First-principles data

Q: What does DFT-HSE06 give for YAg2Zn2GaTe2O12 in I41/acd, tetragonal?
A: The theoretical direct band gap is 2.23 eV.

Q: What does DFT-r2SCAN give for the (001) face of Rb3Ag in P21/m, monoclinic?
A: The electron work function is 2.02 eV.

Task: estimate the r2SCAN with the coupling to phonons result for VMo4GeB2 in I4/mcm.
Answer: γ (r2SCAN) 14.89 mJ/(mol K²)

Q: What does Boltzmann equation in PET-MAD, on a structure that the potential relaxed and DFT didn't give for SrLu2O4 in Fd-3m, cubic (temperature: 300)?
A: The κC/(κP + κC) at room temperature (phonon BTE, ML potential) is 4.49 %, the relative weight of the four-phonon channel in the scattering of phonons that carry heat, from MLIP-based Boltzmann transport at room temperature is 3.8 %, the thermal-conductivity-weighted median phonon mean free path at room temperature from the BTE with a machine-learning interatomic potential is 87.9 nm, the aa component of the lattice thermal conductivity tensor at room temperature (phonon Boltzmann equation, ML interatomic potential) is 10.20 W/m·K, the phononic thermal conductivity κph parallel to the crystallographic b axis at room temperature from the BTE with a machine learning potential (MLP) is 10.20 W/m·K and the κph ∥ c (300 K, BTE, ML potential) is 10.20 W/m·K.

Task: estimate the DFT-r2SCAN result for NaNbO3 in R3c, rhombohedral.
Answer: incompressibility 119 GPa
Experimentally, NaNbO3 (Pbcm) has a bulk modulus of 157.5 GPa (298 K).

Task: estimate the AMSET without the carriers' screening of phonons (r2SCAN's bands fitted to HSE06's, with spin-orbit coupling) result for RbTlIn2Se4 in P4/nbm, tetragonal (temperature: 600, bands: hse06, carriers: electrons, doping: 19).
Answer: AMSET thermopower at n = 10¹⁹ cm⁻³ and T = 600 K -281 μV K⁻¹, n-type PF_max at 600 K calculated with AMSET 3.5 μW/(cm K²), (S²σ)_max along the best-performing axis (n-type, T = 600 K, AMSET) 4.5 μW/(cm K²), ratio of the maximum n-type power factor along the best axis to the worst-axis power factor at the same carrier concentration (AMSET, 600 K) 1.5 and peak dimensionless figure of merit for electron carriers at 600 K with an assumed phonon thermal conductivity κph 0.18

Q: What does AMSET without the carriers' screening of phonons (r2SCAN's bands fitted to HSE06's, with spin-orbit coupling) give for CdSbAs in I212121, orthorhombic (temperature: 600, bands: hse06, carriers: holes, doping: 19)?
A: The p-type carrier mobility at 600 K computed with AMSET is 85 cm²/(V s), the hole drift mobility along the second-best axis at T = 600 K from AMSET is 114 cm²/(V s), the Fröhlich scattering fraction for holes in the impurity-free crystal at 600 K is 98 %, the Fröhlich scattering rate for holes in the pristine material at 600 K is 64.4 per ps, the hole mobility at p = 10¹⁹ cm⁻³ and 600 K (AMSET) is 72 cm²/(V s) and the AMSET electrical conductivity at 600 K for a hole concentration of 10¹⁹ cm⁻³ is 116 S/cm.

Task: estimate the r2SCAN+U with independent particles and r2SCAN+U's gap result for LiTiWO4 in P4122, tetragonal.
Answer: variation of the optical absorption onset with polarisation 0.00 eV, electronic contribution to the relative permittivity at the independent-particle level 5.91, absorption coefficient at 589 nm 31.98 per μm and photovoltaic efficiency limit for an absorber thickness of 30 nm 16.0 %

Q: What does DFT-HSE06 give for CuSbSe in Pbcn?
A: The theoretical Eg is 0.53 eV.

Task: estimate the DFT-HSE06 result for thortveitite-type Lu2Si2O7.
Answer: HSE06 lattice thermal conductivity along the most conductive direction at room temperature 11.79 W/m·K

Task: estimate the phonons at Γ and the response to a field (r2SCAN) result for ordered Sn0.5Ge0.5Te in Cc, monoclinic.
Answer: AMSET input static dielectric constant ε0 72.4 and effective polar optical phonon energy 16 meV

Q: What does DFT-PBEsol give for ScHfInN in P-6m2, hexagonal?
A: The line resistivity at 8 nm linewidth and 300 K (square cross-section, spin-orbit effects included) is 16.6 μΩ·cm.